When ordered Zn2In0.75Ga1.25O5 (R3m, rhombohedral) is calculated with r²SCAN, the enthalpy of formation is -1.83 eV atom⁻¹.
When HgCdPd4Te12 (P-1) is calculated with r2SCAN+rVV10, the enthalpy of formation is -0.26 eV atom⁻¹.
We ran r²SCAN on ordered V2W0.5Mo1.5O11 (Cc, monoclinic) and found that its enthalpy of formation is -2.27 eV atom⁻¹.
We ran r²SCAN on LuCoSi (P4/nmm, tetragonal) and found that its enthalpy of formation is -0.71 eV atom⁻¹.
Experiment gives VO2Cl (phase not stated) a formation enthalpy of -183 kcal/mol (298 K). We ran r2SCAN+rVV10 on vanadium dioxide chloride (P4/n, tetragonal) and found that its enthalpy of formation is -2.13 eV atom⁻¹.
We ran r²SCAN on GdMnHf16(CN2)9N18 (P3, trigonal) and found that its enthalpy of formation is -1.21 eV atom⁻¹.
We ran r²SCAN on Sc3Ta2InB8Sb (P3m1, trigonal) and found that its enthalpy of formation is -0.79 eV atom⁻¹.
When La2SnSb2Te2Se (P4/nmm) is calculated with r2SCAN+rVV10, the enthalpy of formation is -1.27 eV atom⁻¹.
We ran r²SCAN on Gd5Rh11 (P3m1, trigonal) and found that its enthalpy of formation is -0.65 eV atom⁻¹.
Experiment gives AgAsSe2 (phase not stated) a formation enthalpy of -54.4 kJ/mol (298 K, EMF). When AgAsSe2 (C2/c, monoclinic) is calculated with r2SCAN+rVV10, the enthalpy of formation is -0.14 eV atom⁻¹.
We ran r2SCAN+rVV10 on HgCdBe3Se5 (Cc, monoclinic) and found that its enthalpy of formation is -0.72 eV atom⁻¹.
When K2CaSi4O10 (P-1, triclinic) is calculated with r2SCAN+rVV10, the enthalpy of formation is -3.00 eV atom⁻¹.
We ran PBEsol on ScZr5GeN2Te (Pmmn) and found that its enthalpy of formation is -1.28 eV atom⁻¹.
When CsZr2N3 (P-6m2, hexagonal) is calculated with r²SCAN, the enthalpy of formation is -1.34 eV atom⁻¹.
We ran r²SCAN on Zr2Co5GeB2 (P4/mbm) and found that its enthalpy of formation is -0.44 eV atom⁻¹.
When Tl5Cu4Sc10S20 (P-1) is calculated with r2SCAN+rVV10, the enthalpy of formation is -1.57 eV atom⁻¹.
When W4Si8N16F (P63mc, hexagonal) is calculated with r²SCAN, the enthalpy of formation is -1.16 eV atom⁻¹.
Measurements on Sr3(PO4)2 (R-3m) find a formation enthalpy of -987.3 kcal/mol (298 K). We ran r²SCAN on palmierite-type strontium phosphate and found that its enthalpy of formation is -3.16 eV atom⁻¹.
Experiment gives As2Se3 (phase not stated) a formation enthalpy of -24.5 kcal/mol (298 K). When As2Se3 (P21/c) is calculated with r2SCAN+D4, the enthalpy of formation is -0.11 eV atom⁻¹.
When BaBAsO5 (P3121) is calculated with r²SCAN, the enthalpy of formation is -2.40 eV atom⁻¹.
We ran r²SCAN on sodium zirconium arsenate (R-3c, rhombohedral) and found that its enthalpy of formation is -2.27 eV atom⁻¹.
In the lab, TiO2 (phase not stated) shows a formation enthalpy of -224.6 kcal/mol. We ran r²SCAN on titanium dioxide (P41212, tetragonal) and found that its enthalpy of formation is -3.13 eV atom⁻¹.
We ran r²SCAN on LiSiAsTe (Pca21) and found that its enthalpy of formation is -0.48 eV atom⁻¹.
We ran r²SCAN on ScNiPd4Pt8 (P-1, triclinic) and found that its enthalpy of formation is -0.31 eV atom⁻¹.
When CsTh2I5 (P-1) is calculated with r2SCAN+rVV10, the enthalpy of formation is -1.33 eV atom⁻¹.
When Sc2Hf3N6 (C2/m, monoclinic) (spin-unpolarized) is calculated with r2SCAN+rVV10, the enthalpy of formation is -1.86 eV atom⁻¹.
We ran r²SCAN on ZnTa27WSi8N40 (R3m) and found that its enthalpy of formation is -1.23 eV atom⁻¹.
Experiment gives SnO2 (tetragonal, P42/mnm) a formation enthalpy of -577.6 kJ/mol, or -1.995 eV/atom (298.15 K). When tin dioxide (Pnma, orthorhombic) is calculated with r2SCAN+rVV10, the enthalpy of formation is -1.84 eV atom⁻¹.
We ran r2SCAN+U+rVV10 on VWO5 (C2/m) and found that its enthalpy of formation is -2.26 eV atom⁻¹.
We ran r²SCAN on LiCaMgPd13Si2 (P4mm, tetragonal) and found that its enthalpy of formation is -0.52 eV atom⁻¹.
We ran r2SCAN+rVV10 on Ti6CoSi2 (P-62m, hexagonal) and found that its enthalpy of formation is -0.55 eV atom⁻¹.
We ran r²SCAN on K3BiO3 (P213, cubic) and found that its enthalpy of formation is -1.51 eV atom⁻¹.